LDA + Kubo-Greenwood on PBEsol geometries gives random substitution of molybdenum by titanium in Mo [Im-3m] (12.0 per 100 lattice sites, atoms at rest, averaged over directions) a ρ$_{0}$ of 8.7 uOhm cm and a specific residual resistivity of the defects ρ$_{0}$/c of 0.72 μΩ cm per % of sites.

PBEsol + Kubo-Greenwood gives random substitution of hafnium by copper in HfN [Fm-3m] (12.0 per 100 lattice sites, or 24% of the Hf sites, atoms at rest, averaged over directions) (remark: over 15% unsure, as the sampled cells differ; the lattice partly rebuilt itself on relaxing; not fully relaxed) a ρ$_{0}$ of 208 uOhm cm and a specific residual resistivity of the defects ρ$_{0}$/c of 17 μΩ cm per % of sites.

LDA + Kubo-Greenwood on PBEsol geometries predicts that amorphous Ru48Si12O40 (melt-quenched, atoms at rest) (remark: the same calculation in r2SCAN missed its lab check on glasses; the true value may be far higher, owing to localization; its elements have begun to separate, so it may depend on the cell's size; not fully relaxed; a learned potential made the glass) has a zero-temperature resistivity of 319 uOhm cm.

LDA + Kubo-Greenwood on PBEsol geometries gives random substitution of copper by tungsten in Cu [Fm-3m] (12.0 per 100 lattice sites, atoms at rest, averaged over directions) a ρ$_{0}$ of 135 uOhm cm and a specific residual resistivity of the defects ρ$_{0}$/c of 11 μΩ cm per % of sites.

LDA + Kubo-Greenwood on PBEsol geometries predicts that random substitution of nickel by copper in NiAl [Pm-3m] (11.8 per 100 lattice sites, or 24% of the Ni sites, atoms at rest, averaged over directions) has a ρ$_{0}$ of 6.1 uOhm cm and a specific residual resistivity of the defects ρ$_{0}$/c of 0.52 μΩ cm per % of sites.

r2SCAN + Kubo-Greenwood on PBEsol geometries predicts that random substitution of scandium by tantalum in Al$_{3}$Sc [Pm-3m] (2.9 per 100 lattice sites, or 12% of the Sc sites, atoms at rest, averaged over directions) has a ρ$_{0}$ of 13.9 uOhm cm and a specific residual resistivity of the defects ρ$_{0}$/c of 4.8 μΩ cm per % of sites.

r2SCAN + Kubo-Greenwood on PBEsol geometries predicts that amorphous Ir72Ta18N10 (melt-quenched, atoms at rest) (remark: this method missed its lab check on glasses; a learned potential made the glass) has a zero-temperature resistivity of 134 uOhm cm.

LDA + Kubo-Greenwood on PBEsol geometries predicts that random substitution of tungsten by zirconium in W [Im-3m] (6.0 per 100 lattice sites, atoms at rest, averaged over directions) (remark: the extrapolation to zero broadening is over 20% unsure; spin-orbit coupling, which is left out, would probably raise it) has a ρ$_{0}$ of 8.0 uOhm cm and a specific residual resistivity of the defects ρ$_{0}$/c of 1.3 μΩ cm per % of sites.